- hydroxylated anatase TiO₂(001) surface (4.7 terminal OH/nm²), C atom (bonded to 2 H, N and C; one of 3 alike) of intact adsorbed NEt3, θ = 0.78 nm⁻²: HSE06 ΔSCF on r2SCAN+rVV10 geometries (remark: the real surface's full reconstruction is left out; at best metastable, as a reacted form is lower) core-level C 1s binding energy (from the vacuum level of the adsorbate-free surface, calibrated to one measured line) 290.86 eV
- Ir(MeCp)(chd) adsorbed on Ir(211) precovered with 7.7 O per nm², 1.82 nm² cell, chd: 1,3-cyclohexadiene: rev-vdW-DF2 (remark: this method missed its lab check on clean surfaces; an adsorbate's ring lies on the surface, and has nearly left its metal; an adsorbed state may be short-lived; it binds differently on the clean surface) change in adsorption energy from the clean surface (positive if weaker) 2.58 eV
- supported Co_4 cluster on bare IrO₂(110), most stable structure located, not reacted with the substrate: RPBE (remark: the same calculation in r2SCAN+rVV10 missed its lab check; the thin slab distorts) energy per atom relative to the bulk metal 0.72 eV, binding energy per atom against free atoms (positive if bound) 3.63 eV, energy to split into adsorbed clusters of 2 and 2 atoms 1.23 eV
- aqueous oxidation of the Si-Si bond of SiF3-SiH2CH3 (a cluster model of carbon-doped silicon) by H2O2, reactants plus 3 explicit H2O, etchant conc. 1 M, multistep oxidative route: ωB97M-V/C-PCM//B3LYP-D4 (remark: this method missed its lab check) Gibbs energy of the reactant complex relative to the separated reactants (25 °C) 27.2 kJ/mol, Gibbs energy of the intermediate relative to the separated reactants (adduct, 25 °C) 51.6 kJ/mol, Gibbs energy of the second transition state relative to the separated reactants (Si-O forms, Si-Si breaks, O-O breaks and H transfer, 25 °C) 83.1 kJ/mol, Gibbs energy of the product complex relative to the separated reactants (25 °C) -525.2 kJ/mol
- amorphous In-Ga oxide (In:Ga = 2:1), Ga atom (neighbours O at 1.82, 1.82, 1.89 and 1.89 Å; nearest metal In at 3.14 Å; 2.32 Å from the defect) at interstitial H (charge +1; as a hydroxyl; nearest metals Ga at 2.3 Å, In at 2.4 Å, Ga at 2.6 Å, In at 3.0 Å and In at 3.4 Å): HSE06 on r2SCAN geometries (remark: such values missed their lab check; a learned potential made the glass) quadrupole coupling C_Q of ⁷¹Ga -21.3 MHz, field-gradient asymmetry η 0.20
- gaseous TeHPh, name: hydrido(phenyl)tellurium: G0W0@ωB97X-D3(BJ)//ωB97X-D3(BJ) (remark: not checked against measurements) binding energy of occupied level 8 (counted from the highest, with levels of like energy grouped) 14.7 eV, binding energy of occupied level 9 (counted from the highest, with levels of like energy grouped) 15.2 eV, binding energy of occupied level 10 (counted from the highest, with levels of like energy grouped) 15.6 eV, binding energy of occupied level 11 (counted from the highest, with levels of like energy grouped) 17.2 eV, binding energy of occupied level 12 (counted from the highest, with levels of like energy grouped) 18.9 eV, binding energy of occupied level 13 (counted from the highest, with levels of like energy grouped) 19.8 eV
- bilayer of boron phosphide on MoSSe (S-Mo-Se from the bottom) sliding from AbA Bc to AbA Ca stacking, stacking notation starts at the bottom, capitals mark anions, common in-plane lattice imposed on the layers: optB86b-vdW (remark: not checked against measurements; sensitive to the choice of valence shells) interlayer binding energy (in AbA Bc stacking) 25.41 meV/Å²
- W(110) surface with a 1/2 ML (2×1) oxygen overlayer in threefold sites, C atom (in C6H18N3Ti; bonded to 3 H and N; one of 6 alike) of the adsorbed product of the step Ti(NMe2)4 → Ti(NMe2)3* + NMe2*, θ = 0.88 nm⁻²: r2SCAN ΔSCF on r2SCAN+rVV10 geometries (remark: its lab check passed, but had no case like this; the product may have lower forms) core-level C 1s binding energy (from the Fermi level, calibrated to one measured line) 285.14 eV
- diamond (space group Fd-3m) doped with 3.12 at.% substitutional indium on carbon sites (5.5×10²¹ atoms/cm³), periodically repeated neutral dopants, lattice constants fixed at the undoped r2SCAN values, no SOC: TASK on r2SCAN geometries (remark: not checked against measurements; its carriers are neither clearly free nor bound; the valence band edge is ill-defined) theoretical mean energy of the In p level in the gap (above the valence band edge) 0.23 eV, theoretical bottom of the In p level in the gap (above the valence band edge) -0.14 eV, theoretical top of the In p level in the gap (above the valence band edge) 0.73 eV, filling of the In p level in the gap 100 %, share on In of the In p level in the gap 28 %
- Ag interstitial in hydrogenated amorphous silicon carbonitride (a-SiCN:H, 39 at.% H), charge state q = +2, electron chemical potential at midgap, average over the cells' most stable sites: PBEsol on r2SCAN geometries (remark: not checked against measurements; the glass is a bond-switching model; charge or spin leaves the guest in some cells) solution energy (against bulk Ag) 4.64 eV, solution energy (against a free Ag atom) 1.55 eV
- second transition state (TS2) for breaking the Si-N bond of the Si3N4 model cluster Si(NH₂)₂(OH)-NHSiH₃ with H₃PO₄ in water, 1 further explicit water, etchant at 1 mol/L, associative path; at this point: 2 H transfers: B3LYP-D4/C-PCM Si-N distance (bond to the leaving group) 1.724 Å, magnitude of the imaginary frequency 564 cm-1
- zinc-blende indium(III) antimonide [F4̄3m, no. 216], Ir_In center: DD-RSH-CAM (remark: an unsure finite-size correction; spin-orbit coupling matters here, and is left out; less sure for a partly filled d or f shell; this method missed its lab check) transition level above valence band (+1/0) 0.13 eV, transition level below conduction band (+1/0) 0.30 eV
- HCHO(ads) → CH₂(ads) + O(ads) on Me-amd-precovered (3.1 nm⁻²) Ru(0001), 1.59 nm² cell, Me-amd: N,N'-dimethylacetamidinate: rev-vdW-DF2 (remark: not checked against measurements) reaction energy (each species adsorbed separately) -1.11 eV
- amorphous ternary oxide containing gallium and zinc in a mole ratio of 1 to 2, O atom (bonded to 1 Ga and 3 Zn at 1.92 to 2.06 Å), undefected host, quenched structure no. 3: r2SCAN (remark: such values missed their lab check; a learned potential made the glass) quadrupole coupling C_Q of ¹⁷O -1.99 MHz, field-gradient asymmetry η 0.29
- wurtzite aluminium nitride, Ge_Al–Hᵢ center, charge -1, spin 1/2, about Cs symmetry, nucleus: Al with 4 N at 1.85 to 1.90 Å, 3.18 Å from the atom with the most spin: HSE06 (remark: this charge is never the stable one; the isotropic part lacks core polarization) principal ²⁷Al hyperfine value (smallest in size) -5.35 MHz, principal ²⁷Al hyperfine value (middle in size) -5.90 MHz, principal ²⁷Al hyperfine value (largest in size) -6.51 MHz
- fluorinated monoclinic ZrO2(-111), with 18.0 F per nm², reaction Zr* + 4 F* + 2 iPrOH(g) → Zr vacancy + ZrF2(OiPr)2(g) + 2 HF(g) at a top Zr atom (originally bonded to 6 F; already out on the surface, 6.4 Å from its lattice site), in a rebuilt form of the surface, 1.33 nm² cell: HSE06-D3(BJ)//r2SCAN+rVV10 (remark: r2SCAN+rVV10 missed its lab check on which materials etch; the last uptake includes an O atom's return to its site; the surface has many rebuilt forms, and lower ones may exist; the surface is metastable, as it has a lower form) overall reaction energy per atom removed 3.10 eV
- reaction Ru(Me-amd)2* → Ru(CH3NC(CH3)NCH2)(Me-amd)* + H* on Al/Ru-terminated RuAl(110), Me-amd: N,N'-dimethylacetamidinate: rev-vdW-DF2 (remark: this method puts whole depositions too far uphill) reaction energy (each species adsorbed separately) -0.29 eV
- (101) surface of α-cristobalite SiO₂ with 4.9 Q³ silanols/nm², band of the C-H stretch of CH bonded to two C and Ru (mixed with the antisymmetric C-H stretch of CH3 bonded to C; one mode per cell) at the reacting site after the step O-H* + Ru(EtCp)(dmpd) → O-Ru(dmpd)* + EtCpH (dmpd = 2,4-dimethylpentadienyl), cell area 1.6 nm²: PBEsol (remark: such values missed their lab check in r2SCAN+rVV10; the product may have lower forms) harmonic wavenumber 3046 cm-1
- the aqueous cleavage of the Si-F bond of Si(SiH3)3-F (a cluster model of silicon after a halogen's etch) by acid hydrolysis with H3O⁺, 4 further explicit waters, etchant at 1 mol/L, associative path: ωB97M-V/SMD//B3LYP-D4 (remark: this method missed its lab check; no saddle was found, so a constrained structure stands in for it; probably too high, as the hydronium must stay beside the bond) electronic energy of the first transition state relative to the separated reactants (Si-O forms) 19.4 kJ/mol
- 4H-carborundum, Mg_Si–P_C center, 4H polytype, charge 0, Cs but nearly C3v symmetry, local vibrational mode: the 2nd highest of 4, in a phonon gap: r2SCAN (remark: its lab check passed, but had no case like this) isotope shift of the harmonic wavenumber (²⁶Mg in place of ²⁴Mg at the defect's Mg) -3.4 cm-1
- monoclinic HfO2 [P21/c], In on Hf's site next to interstitial Cu, charge -1, spin 1/2, about C1 symmetry, nucleus: Cu with 3 O at 1.96 to 2.27 Å, 1 In at 2.58 Å and 3 Hf at 2.58 to 2.76 Å, part of the defect and with the most spin: PBEsol on HSE06 geometries (remark: not checked against measurements; this charge is never the stable one) quadrupole coupling eQVzz/h of ⁶³Cu -34.9 MHz
- a-In–Ga–Zn–O with cation ratio In:Ga:Zn = 3:1:1, O atom (bonded to 3 In; 3.91 Å from the defect) at an O vacancy holding one H (charge -1; as H on metal; the missing O was bonded to 2 In and 2 Zn; nearest metals Zn at 1.7 Å, In at 2.2 Å, Zn at 2.3 Å, In at 2.6 Å and Zn at 3.7 Å): r2SCAN (remark: not checked against measurements; a learned potential made the glass; it may ionize in a larger cell; metals trap two of the electrons, and in HSE06 such forms are almost never as stable as charge +1; without the cell's charged background, about 0.2 eV higher per unit of positive charge; with the core hole its sign may differ) initial-state O 1s binding-energy shift (relative to its element's mean in the defect-free film) -0.33 eV, initial-state O 1s binding-energy shift (relative to the same atom without the defect) -0.31 eV
- a-InGaZnO₄, bare surface, band of the antisymmetric C-H stretch of CH3 bonded to Ga (2 modes per cell) at the reacting site before the step AlMe2* → AlMe* + Me* (earlier: AlMe3 monomer dissociates at its bond to Me), cell area 1.2 nm²: rev-vdW-DF2 (remark: not checked against measurements; one small patch, and a learned potential made the glass) infrared intensity (per cell, field normal to the surface) 0.5 km/mol
- perovskite CaTiO3 with 1 Ba for Ca and 1 Hf for Ti in 8 formula units, one quasi-random cell, stress-free, space group P1, pseudocubic axes a ≤ b ≤ c: r2SCAN+rVV10 (remark: not checked against measurements) lattice constant a 3.849 Å, lattice constant b 3.885 Å, lattice constant c 3.887 Å, volume per formula unit 58.11 Å³